DFT results

scandium bismuth selenide (Sc6BiSe3) (P2_1/m), (010) face, 5.8 Å thick by GGA-PBEsol => WF 3.45 eV
zinc-blende BeSe, Si on the Be site (Si_Be), 1 in every 27 substituted by GGA-PBEsol => calculated max. energy gap near E_F 1.392 eV, calculated ε(lowest unoccupied) − ε(highest occupied) 0.166 eV [experimental value: undoped BeSe (F-43m): band gap = 4.0 eV]
MgLa2 (Cmcm), (100) surface, 5.7 Å film by HSE12s => WF 2.92 eV
As6Ge3Li2Si (P1) by PET-MAD-S 1.6 (machine-learned potential) => isotropic aggregate V_S 2.421 km/s, Debye temperature Θ_D from the average sound velocity 283.6 K